DFT results

Task: estimate the HSE06 ΔSCF on r²SCAN geometries result for an In atom (neighbours O at 1.99, 2.12 and 2.20 Å; H at 1.81 Å; nearest metal Ga at 3.17 Å; 1.81 Å from the defect) at an O vacancy holding one H (charge +1; as H on metal; the missing O was bonded to 3 In and 1 Zn; nearest metals In at 2.1 Å, In at 2.3 Å, In at 2.4 Å, Zn at 2.4 Å and Zn at 3.0 Å) in amorphous InGaZnO4 (remark: not checked against measurements; a learned potential made the glass; without the cell's charged background, about 0.2 eV higher per unit of positive charge).
Answer: core-level In 3d binding-energy shift (relative to its element's mean in the defect-free film) 0.13 eV